First-principles data

| crystal | space group | system | lab value | method | remark | result |
|---|---|---|---|---|---|---|
| amorphous In-Ga-Zn-O (In:Ga:Zn = 2:1:1) | - | O atom (bonded to 3 Ga at 1.87 to 1.93 Å), defect-free, melt-quenched sample 3 | - | r2SCAN meta-GGA | such values missed their lab check; a learned potential made the glass | nuclear quadrupole coupling constant C_Q of ¹⁷O 4.23 MHz; electric field gradient asymmetry parameter 0.18 |
| GaF3 (01-12) facet at its site of sixfold coordination | - | reaction Ga* + 3 F* + CH4(g) → Ga vacancy + GaF2(CH3)(g) + HF(g) at a top Ga atom (originally bonded to 6 F), cell area 2.01 nm² | - | r2SCAN+rVV10 | this method missed its lab check on which materials etch | net reaction energy per atom removed 5.22 eV |
| Σ21 (541)[-111] symmetric tilt grain boundary in diamond-cubic Si | - | - | - | r2SCAN meta-GGA | from thin grains and few k-points, so it can be tenths of an eV off; the cell has a built-in field; may depend on the cell's size | highest occupied state energy referenced to the bulk valence-band maximum -0.06 eV; lowest unoccupied level minus the bulk CBM 0.20 eV |
| bond cleavage in C2H2* yielding CHC* + H* on ε-TaN(10-11) terminated by N atoms | - | - | - | harmonic transition-state theory on rev-vdW-DF2 | this method missed its lab check on barriers | log10(kf/s⁻¹) at 200 °C 1.2; log10(kf/s⁻¹) at 300 °C 3.3; log10(kf/s⁻¹) at 400 °C 4.9; log10 of the reverse rate constant in s⁻¹ at 300 °C, per site at unit coverages 2.8; log10 of the reaction probability per incident gas molecule at 300 °C 0.0 |
| zinc monoselenide (ZnSe) | F-43m | Br on Se's site at the coherent twin boundary on (111), rotation twin, q = +1 | - | PBEsol on r2SCAN geometries | not checked against measurements | dopant segregation energy at the site closest to the fault plane, taken from the side of the polar fault with the lower dopant energy, negative values meaning segregation is favored -0.013 eV |
| substitutional F on the O site in amorphous In-Ga-O (In:Ga = 2:1) | - | former O site (4 × In, originally 2.16, 2.17, 2.25, 2.30 Å), EF at CB edge, vs. 1/2 F2 and 1/2 O2 | - | DD-PBE0 | a learned potential made the glass; not checked against measurements; one site in one model; may include the glass's own relaxation | energy required to form the defect in charge state +1 -0.93 eV |
| amorphous HfO2 with an areal OH density of 6.7 groups/nm² | - | reaction O-H* + AlMe2(OiPr) → O-AlMe(OiPr)* + CH4 (first ligand exchange), surface supercell of 1.19 nm² | - | r2SCAN+rVV10 | one patch of a glass that a learned potential made | transition-state Bader charge of the reacting H atom 0.40 e; transition-state Bader charge of the reacting Al atom 2.49 e; transition-state Bader charge of the reacting C atom -0.60 e |
| gas-phase reaction BCl2(NHtBu) → BCl2(NH2) + Me2C=CH2 | - | - | - | ωB97M(2)//PBE0-D3(BJ) | not checked against measurements | ΔH_rxn at 298 K 67.1 kJ mol⁻¹ |
| zirconium oxide (ZrO2) | P42/nmc | Li_{Zr}, each chemical potential set to the energy per atom of the pure element | - | rev-vdW-DF2 with HSE06 band edges | not checked against measurements | formation energy with the Fermi level at midgap 6.08 eV; stable charge state q at midgap EF -3 e |
| decomposition of chemisorbed or physisorbed CH3C(CH2)OH to surface-bound CH3C(CH)OH and H on Co/Si-terminated CoSi2(110) | - | - | - | r2SCAN+rVV10//rev-vdW-DF2 | not checked against measurements | reaction energy E_rxn, non-interacting separate adsorbates 0.05 eV |
| gaseous Ru(OMe)3 | - | name: trimethoxoruthenium | - | ωB97X-D3(BJ) | - | zero-point vibrational energy 3.420 eV |
| tetragonal (P42/nmc) HfO2 co-doped with Y on 6.25% and Ce on 3.12% of the cation sites, with compensating vacancies on 1.56% of the O sites | - | σ = 0, single SQS configuration, Hf29Y2CeO63 | - | r2SCAN+rVV10 | not checked against measurements | theoretical VBM–CBM gap (counting any defect levels) 2.4 eV |
| zircon-type hafnium(IV) silicate | - | Bi_{Hf}, lowest-energy configuration for each charge state | - | HSE06 hybrid DFT | not checked against measurements | charge-state transition level (0/+) referenced to the VBM 1.87 eV; rate of change with pressure of ET − EV for the (+1/0) level 40 meV/GPa; pressure coefficient of EC − ε(+1/0) -16 meV/GPa |
| Sb-substituted 3C-SiC (F-43m) at a doping level of 3.0×10²¹ atoms/cm³ (6.25% of C lattice positions) | - | neutral dopants on a regular lattice, r2SCAN cell of the dopant-free crystal, SOC off | - | r2SCAN meta-GGA | not checked against measurements; the Fermi level is uncertain | EF − E_CBM 0.687 eV |
| PtHg2 | P4/mmm | after r2SCAN structural relaxation | - | r2SCAN + Boltzmann transport with a constant relaxation time | this method missed its lab check on Hall coefficients for a constant mean free path; the lattice has imaginary phonons at 295 K in one or more functionals; the mean Hall coefficient's sign depends on the scattering that is assumed | weak-field ordinary Hall coefficient at 295 K with the magnetic field along the a axis -0.609 ×10⁻¹⁰ m³/C; low-field ordinary Hall coefficient RH at 295 K for B ∥ c 0.251 ×10⁻¹⁰ m³/C; direction-averaged initial slope dρ_H/dB of the ordinary Hall resistivity at 295 K (negative if electron-like) -0.322 ×10⁻¹⁰ m³/C |
| iridium (Ir) | Fm-3m | (775) facet, stepped surface with (111) terraces, unreconstructed | Ir (fcc, Fm-3m): work function = 5.27 eV (298 K) | r2SCAN+rVV10 on rescaled PBEsol geometries | not checked against measurements | workfunction 5.4 eV |